DFT results

Crystal	Space group	Functional	Reflectance trough wavelength [nm]	Reflectivity at the dip wavelength [%]
Al6Ca2Sr	P6/mmm	DFT-r2SCAN	460	47
Pd3Hf2Mg	P-3m1	DFT-r2SCAN	430	31
MnCo2Si	P4/mmm	DFT-r2SCAN	740	41
Y3Mg3Pd2Pt	P-62m	DFT-r2SCAN	400	38
SrAg4Sb2	R-3m	DFT-r2SCAN	400	43
ZnTi4GeC2	P-6m2	DFT-r2SCAN	410	41
Zn2Pd3Ba	P6/mmm	DFT-r2SCAN	510	51
AuBa4	Pm-3m	DFT-r2SCAN	460	54
Ti3C2S	P63/mmc	DFT-r2SCAN	410	39
ZrPdIn5	P4/mmm	DFT-r2SCAN	600	55
Ru6WSc5	Cmmm	DFT-r2SCAN	410	48
Al2Fe3W	P4/mmm	DFT-r2SCAN	400	43
AgSrGe	P-6m2	DFT-r2SCAN	550	43
Zn4Y2LaSi4	Immm	DFT-r2SCAN	500	47
Al2Ga2Eu	I4/mmm	DFT-r2SCAN	640	50
Zn5Cu5Ca2	Pmmm	DFT-r2SCAN	390	42
Mo4WV5	P4/mmm	DFT-r2SCAN	420	54
GaRhPt2	P4/mmm	DFT-r2SCAN	650	54
ScZrTi	P-6m2	DFT-r2SCAN	400	53
Ca3Ag2Au4	C2/m	DFT-r2SCAN	750	53
Mo2WTa3	P4/mmm	DFT-r2SCAN	490	47
PtCa3Ge3	C2/m	DFT-r2SCAN	690	36
PdY2Si3	P6/mmm	DFT-r2SCAN	400	41
AlMoV	Cmcm	DFT-r2SCAN	520	53
BiSr3Se4	I4/mmm	r²SCAN+rVV10	530	9
InCuSc	P-62m	DFT-r2SCAN	410	40
AlPd5Sc4	P4/mmm	DFT-r2SCAN	420	23
FeWV	P4/nmm	DFT-r2SCAN	630	55
Zr4NbRu5	P4/mmm	DFT-r2SCAN	510	51
NbAuZn4	P6/mmm	DFT-r2SCAN	460	35
BiAu2Sr	Fm-3m	r²SCAN+rVV10	510	48
ZnPt8La3	R3m	DFT-r2SCAN	600	49